ZnSiCl (P-3m1); r2SCAN+rVV10; volume per atom: 22 Å³ per atom